Computed values

compound & space group & functional & extinction coefficient k of the film at 248 nm & film n at 248 nm \\
\hline
rock-salt HgTe & Fm-3m & r2SCAN+rVV10, with independent particles & 2.01 & 1.06 \\